Computed values

Task: estimate the HSEsol result for Li substituting for Zn paired with Hf substituting for In (Li_Zn–Hf_In) in IGZO in P2/m (ordered cation sublattice, most stable configuration taken separately for each charge state) (remark: not checked against measurements).
Answer: relaxation volume of the defect with charge +1, electron chemical potential at the VBM -1.1 Å³ and Ω_rel for q = +1 with EF at the conduction-band minimum 2.5 Å³